Calculated properties

Task: estimate the rev-vdW-DF2 result for the reaction Ir(Me-amd)(CO)2* → Ir(CO)2* + Me-amd* on Si-terminated IrSi(011) (axes b < a < c) (Me-amd: N,N'-dimethylacetamidinate).
Answer: Ir-N bond length in the transition state (breaking bond) 2.69 Å, absolute value of the transition-state imaginary frequency, frozen slab 64 1/cm, net charge on the adsorbate at the saddle point (Bader partitioning) -1.43 e and ΔZPE‡ (forward) -0.02 eV